DFT results

According to LDA+SOC, ScGe2SbSe5 [P3m1, trigonal] (remark: doubtful: it includes the strain energy of another functional's geometry) has a formation energy from the elements of -0.58 eV atom⁻¹.
At the r²SCAN level, TiSeTe [R3m, rhombohedral] (remark: doubtful: it includes the strain energy of another functional's geometry) shows a formation energy from the elements of -0.93 eV atom⁻¹.
At the SevenNet-l3i5 (machine-learned potential) level, ZrOS [P213, cubic] shows a formation energy from the elements of -2.46 eV atom⁻¹.
At the WC level, W2PtSi3 (tungsten platinum silicide) [Cm, monoclinic] (remark: doubtful: it includes the strain energy of another functional's geometry) shows a formation energy from the elements of -0.17 eV atom⁻¹.
According to PBEsol, ScAlN2 [R-3m] (remark: doubtful: it includes the strain energy of another functional's geometry) has a formation energy from the elements of -1.66 eV atom⁻¹.
According to r2SCAN+D3(BJ), AuGaS2 (gold gallium sulfide) [P3m1, trigonal] has a formation energy from the elements of -0.17 eV atom⁻¹.
At the r2SCAN+rVV10 level, In2B4N5As [Cm, monoclinic] shows a formation energy from the elements of -0.49 eV atom⁻¹.
According to r²SCAN, NbP (niobium phosphide) [I41md, tetragonal] (remark: doubtful: it includes the strain energy of another functional's geometry) has a formation energy from the elements of -1.11 eV atom⁻¹.
According to rev-vdW-DF2, TiSn2S3Se3 [P3m1, trigonal] has a formation energy from the elements of -0.68 eV atom⁻¹.
At the PET-OMAD-S+D3(BJ) (machine-learned potential) level, ordered AlP0.75As0.25 [Amm2, orthorhombic] shows a formation energy from the elements of -0.47 eV atom⁻¹.
At the MACE-MPA-0 (machine-learned potential) level, LaScAl2O6 [P-3m1] shows a formation energy from the elements of -3.25 eV atom⁻¹.
At the PBE level, ordered PbSe0.5Te0.5 [R-3m, rhombohedral] shows a formation energy from the elements of -0.48 eV atom⁻¹.
At the PBE level, Rb2NiP2 [Cmcm] shows a formation energy from the elements of -0.46 eV atom⁻¹.
At the MACE-MPA-0 (machine-learned potential) level, NbGeC2 [P3m1] shows a formation energy from the elements of 0.22 eV atom⁻¹.
At the PBE+U level, EuScNi4B4 (europium scandium nickel boride) [P4mm, tetragonal] shows a formation energy from the elements of -0.26 eV atom⁻¹.
According to PET-OMat-S (machine-learned potential), CaTiB4C4 [P4/m, tetragonal] has a formation energy from the elements of -0.24 eV atom⁻¹.
According to PBE, Au5Al [R32] has a formation energy from the elements of -0.15 eV atom⁻¹.
According to SevenNet-0 (machine-learned potential), the Fe-Pt-Ni compound Fe7Pt8Ni [Cmmm, orthorhombic] has a formation energy from the elements of -0.17 eV atom⁻¹.
According to MACE-MPA-0 (machine-learned potential), Ca2InPO2 [I4/mmm] has a formation energy from the elements of -1.75 eV atom⁻¹.
According to PBEsol, the Ru-Ni-Al compound RuNiAl2 [P4/mmm, tetragonal] (remark: doubtful: it includes the strain energy of another functional's geometry) has a formation energy from the elements of -0.68 eV atom⁻¹.
At the LDA level, SnReS3Se [P3m1, trigonal] (remark: doubtful: it includes the strain energy of another functional's geometry) shows a formation energy from the elements of -0.24 eV atom⁻¹.
At the PBEsol level, BaGa2Al2 [Imm2] shows a formation energy from the elements of -0.36 eV atom⁻¹.
At the PBE level, Ga4Al2P3Sb3 [P-4m2] (P-4m2 order with 44% unlike pairs) shows a formation energy from the elements of -0.25 eV atom⁻¹.
According to PBEsol, ZnNi2O4 (zinc nickel oxide) [Imma, orthorhombic] has a formation energy from the elements of -1.05 eV atom⁻¹.
At the PET-OMat-S (machine-learned potential) level, CrFeBAs [Pmn21, orthorhombic] shows a formation energy from the elements of 0.08 eV atom⁻¹.
According to SevenNet-l3i5+D3(BJ) (machine-learned potential), K2CdF2Cl2 [P4/mmm, tetragonal] has a formation energy from the elements of -2.17 eV atom⁻¹.
According to PBEsol, the Nb-W compound NbW [Cmmm, orthorhombic] has a formation energy from the elements of -0.06 eV atom⁻¹.
At the r2SCAN+rVV10 level, ilmenite-type SnTiO3 [R-3, rhombohedral] (remark: doubtful: it includes the strain energy of another functional's geometry) shows a formation energy from the elements of -2.62 eV atom⁻¹.
According to MACE-MPA-0 (machine-learned potential), HfZr2NbO8 (hafnium zirconium niobium oxide) [I-4, tetragonal] has a formation energy from the elements of -3.30 eV atom⁻¹.
According to r²SCAN, Hf2Zr2C3As [R-3m, rhombohedral] (remark: doubtful: it includes the strain energy of another functional's geometry) has a formation energy from the elements of -1.12 eV atom⁻¹.
According to LDA, YInN2 (yttrium indium nitride) [P-3m1, trigonal] (remark: doubtful: it includes the strain energy of another functional's geometry) has a formation energy from the elements of -1.06 eV atom⁻¹.
According to PBEsol, the Fe-Mn-Pt-Ni compound Fe3MnPtNi [P4mm, tetragonal] (remark: doubtful) has a formation energy from the elements of -0.03 eV atom⁻¹.